Calculated properties

BaSiTe3 in C2/m, monoclinic by DFT (PBEsol) => computed lowest direct bandgap 0.668 eV
SrCaNI in P6_3mc, hexagonal by HSE06 hybrid DFT => computed lowest direct bandgap 3.185 eV
Zr2SnS3Se3 in P3m1 by DD-RSH-CAM+SOC => computed lowest direct bandgap 1.551 eV
ordered RbCuTe0.5Se0.5 in Amm2, orthorhombic by HSE06 hybrid DFT => computed lowest direct bandgap 2.529 eV
ScAlCO in P6_3mc, hexagonal, +0.8% uniaxial strain along [1-100] by r2SCAN meta-GGA => computed lowest direct bandgap 2.639 eV
LiNa2CuO2 in I4/mmm, tetragonal by HSE06 hybrid DFT => computed lowest direct bandgap 3.557 eV
selenious anhydride in Ama2, orthorhombic by HSE06 hybrid DFT => computed lowest direct bandgap 5.480 eV
CsBaGaCl6 in P312, trigonal by N12-SX => computed lowest direct bandgap 5.039 eV
NaSrGaF6 in P312, trigonal by DD-r²SCANH => computed lowest direct bandgap 12.67 eV
Ba2InO3F in P4/nmm, tetragonal by HSEsol => computed lowest direct bandgap 4.622 eV
Sc3InGa2N6 in P3m1, trigonal by evGW0@PBEsol => computed lowest direct bandgap 2.158 eV
CdZnTe2 in Pmm2 by DFT-LDA => computed lowest direct bandgap 0.916 eV
ZnSiN2 in P3m1, at 12 GPa by r2SCAN meta-GGA => computed lowest direct bandgap 1.477 eV
K2PbSe2O8 in R-3m, rhombohedral by DSH => computed lowest direct bandgap 7.478 eV
rubidium azide in P4/mmm, tetragonal, on the lattice of KN3 by DD-r²SCANH => computed lowest direct bandgap 7.079 eV
dibarium silicate in I4/mmm, tetragonal by sX-LDA => computed lowest direct bandgap 4.472 eV